Simulation summary

m-HfO₂, S substitutional on O adjacent to a Ti substitutional on Hf (S_O–Ti_Hf), charge -1, spin 1/2, on the O site with 3 Hf at a mean 2.08 Å, about C1 symmetry, nucleus: Hf with 6 O at 2.04 to 2.29 Å and 1 S at 2.49 Å, 3.95 Å from the atom with the most spin
functional: r2SCAN on HSE06 geometries
remark: hardly checked against measurements for such a metal; the isotropic part lacks core polarization
isotropic component of the ¹⁷⁷Hf hyperfine tensor: 8.32 MHz
¹⁷⁷Hf anisotropic hyperfine parameter b (A∥ = a + 2b): 0.59 MHz